1. Li6PBi in P-6m2: PBE lattice parameter a 4.543 Å, unit cell dimension c 8.066 Å, density 3.244 g cm⁻³, mean nearest-neighbour distance 2.565 Å, min. P–1NN distance 2.572 Å, first-shell P bond distance (max.) 2.899 Å
2. PbSnSTe in R3m, #160, +1.2% biaxial strain in the (11-20) plane: revPBE volume per atom 32 A^3/atom
3. CoCuAl in P3m1, #156: SevenNet-0 (machine-learned potential) bulk modulus B0 147 GPa
4. Pd in Fm-3m: LDA elastic stiffness constant C44 79.99 GPa; vs expt.: C44 = 71.7 GPa (fcc, 298 K)
5. h-boron nitride, -4.5% biaxial strain in the (0001) plane: LDA strain energy 138.2 meV atom⁻¹, average in-plane stress (tensile positive) -62.65 GPa
6. GaAl6P7 in Cm, -2% biaxial strain in the (010) plane: PBEsol electron band mass 0.32 m₀
7. MnPdF4 in Cmmm, #65, spins alternating (110) planes: PBEsol density 4.992 g cm⁻³, mean nearest-neighbour distance 1.957 Å
8. rocksalt nickel oxide, +1.2% biaxial strain in the (001) plane: PBE (remark: not the ground state; doubtful) density 6.741 g cm⁻³, mean nearest-neighbour distance 2.032 Å, min. Ni–1NN distance 2.032 Å, εzz (z normal to the (001) plane) -3.320 %; vs expt.: unstrained NiO (Fm-3m): density = 6.8 g/cm³ (crystallised)
9. YTiSO6 in P312, #149: MACE-MPA-0 (machine-learned potential) lowest zone-center optical phonon frequency (negative if imaginary) 124.5 cm^-1
10. Mn2SnMoO7 in Cm, #8, +2% biaxial strain in the (001) plane: LDA max. atomic spin moment ms 4.215 μ_B, strain energy 4.590 meV atom⁻¹, average in-plane stress (tensile positive) 2.882 GPa
11. In2GaAlSb4 in R3m, #160, +3% biaxial strain in the (0001) plane: PBEsol εzz (z normal to the (0001) plane) -1.750 %
12. Sr2HfTiO6 in Pmm2, #25: PBE electron band mass 1.31 m₀